DFT results

We ran PBEsol on the (11-20) surface of HfC (space group P63mc) (7.6 Å film) and found that its mean distance to the nearest neighbour is 2.173 Å, its distance between the film's outermost nuclei is 6.216 Å and its shortest distance between two atoms is 2.124 Å.

When δ-titanium(III) nitride(001) (d_slab = 8.5 Å) is calculated with PBE, the mean distance to the nearest neighbour is 2.043 Å, the distance between the film's outermost nuclei is 6.452 Å and the shortest distance between two atoms is 1.967 Å.

We ran PBEsol on Si₂CGe(112̄0) (space group P3m1) (d_slab = 3.4 Å) and found that its mean distance to the nearest neighbour is 1.927 Å, its distance between the film's outermost nuclei is 2.881 Å and its shortest distance between two atoms is 1.771 Å.

When MnCoSi(001) (space group Pnma) (d_slab = 13.6 Å) is calculated with PBEsol, the mean distance to the nearest neighbour is 2.299 Å, the distance between the film's outermost nuclei is 12.37 Å and the shortest distance between two atoms is 2.205 Å.

We ran PBE on ScGaO₃(112̄0) (space group R3̄) (d_slab = 7.8 Å) and found that its mean distance to the nearest neighbour is 1.947 Å, its distance between the film's outermost nuclei is 7.007 Å and its shortest distance between two atoms is 1.836 Å.

We ran PBE on the (100) surface of TiTaRu2 (space group Pmma) (6.7 Å film) and found that its mean distance to the nearest neighbour is 2.639 Å, its distance between the film's outermost nuclei is 4.498 Å and its shortest distance between two atoms is 2.574 Å.

We ran PBE on CuSn₄(010) (space group Ccce) (d_slab = 6.0 Å) and found that its mean distance to the nearest neighbour is 2.761 Å, its distance between the film's outermost nuclei is 2.800 Å and its shortest distance between two atoms is 2.761 Å.

When NaCl-type tin monoarsenide(001) (d_slab = 14.3 Å) is calculated with PBEsol, the mean distance to the nearest neighbour is 2.779 Å, the distance between the film's outermost nuclei is 11.40 Å and the shortest distance between two atoms is 2.729 Å.

When the (100) surface of BaSrRuO4 (space group I4mm) (3.9 Å film) is calculated with PBEsol, the mean distance to the nearest neighbour is 2.114 Å, the distance between the film's outermost nuclei is 2.749 Å and the shortest distance between two atoms is 1.923 Å.

When PbCdTe₂(112̄0) (space group R3̄m) (d_slab = 6.7 Å) is calculated with PBE, the mean distance to the nearest neighbour is 2.942 Å, the distance between the film's outermost nuclei is 4.576 Å and the shortest distance between two atoms is 2.817 Å.

We ran PBEsol on the (001) surface of Ni3Sn4 (space group C2/m) (10.0 Å film) and found that its mean distance to the nearest neighbour is 2.536 Å, its distance between the film's outermost nuclei is 8.117 Å and its shortest distance between two atoms is 2.462 Å.

When CdZnPF(112̄0) (space group P6̄m2) (d_slab = 4.0 Å) is calculated with LDA, the mean distance to the nearest neighbour is 2.241 Å, the distance between the film's outermost nuclei is 2.830 Å and the shortest distance between two atoms is 2.239 Å.

We ran PBE on the (10-10) surface of InScS3 (space group P63/mmc) (7.2 Å film) and found that its mean distance to the nearest neighbour is 2.485 Å, its distance between the film's outermost nuclei is 5.773 Å and its shortest distance between two atoms is 2.381 Å.

We ran PBE on VMoN₂(101̄0) (space group P3̄m1) (d_slab = 7.3 Å) and found that its mean distance to the nearest neighbour is 2.033 Å, its distance between the film's outermost nuclei is 6.121 Å and its shortest distance between two atoms is 1.973 Å.

When TaNbP₂(010) (space group Pc) (d_slab = 9.4 Å) is calculated with PBEsol, the mean distance to the nearest neighbour is 2.460 Å, the distance between the film's outermost nuclei is 8.402 Å and the shortest distance between two atoms is 2.361 Å.

We ran LDA on orthorhombic nickel monogermanide(100) (space group Pnma) (d_slab = 10.5 Å) and found that its mean distance to the nearest neighbour is 2.315 Å, its distance between the film's outermost nuclei is 9.695 Å and its shortest distance between two atoms is 2.279 Å.

We ran PBE on NiAs-type magnesium telluride(101̄0) (d_slab = 11.0 Å) and found that its mean distance to the nearest neighbour is 2.943 Å, its distance between the film's outermost nuclei is 9.867 Å and its shortest distance between two atoms is 2.918 Å.

We ran PBE on the (100) surface of In5PAs4 (space group I-4m2) (8.7 Å film) and found that its mean distance to the nearest neighbour is 2.631 Å, its distance between the film's outermost nuclei is 7.192 Å and its shortest distance between two atoms is 2.551 Å.

We ran PBE on SbGa₂P₂As(100) (space group Imm2) (d_slab = 3.9 Å) and found that its mean distance to the nearest neighbour is 2.390 Å, its distance between the film's outermost nuclei is 2.551 Å and its shortest distance between two atoms is 2.310 Å.

We ran PBE+D3(BJ) on a nanosheet of In₆Te₂Se₃S (space group Cm) (2 ML) and found that its mean distance to the nearest neighbour is 2.660 Å, its height between the outermost atoms is 14.23 Å and its mean spacing of the layers is 8.498 Å.

We ran PBEsol on the (100) surface of Ag5Cl3Br2 (space group Immm) (5.9 Å film) and found that its mean distance to the nearest neighbour is 2.680 Å, its distance between the film's outermost nuclei is 4.138 Å and its shortest distance between two atoms is 2.607 Å.

When the (111) surface of NiAs2 (space group Fm-3m) (16.7 Å film) is calculated with PBEsol, the mean distance to the nearest neighbour is 2.485 Å, the distance between the film's outermost nuclei is 14.89 Å and the shortest distance between two atoms is 2.464 Å.

We ran PBEsol on rhombohedral elemental antimony(0001) (space group R3̄m) (d_slab = 11.0 Å) and found that its mean distance to the nearest neighbour is 2.912 Å, its distance between the film's outermost nuclei is 8.917 Å and its shortest distance between two atoms is 2.907 Å.

When In₂AlSb₂As(100) (space group Imm2) (d_slab = 6.6 Å) is calculated with PBEsol, the mean distance to the nearest neighbour is 2.595 Å, the distance between the film's outermost nuclei is 5.098 Å and the shortest distance between two atoms is 2.460 Å.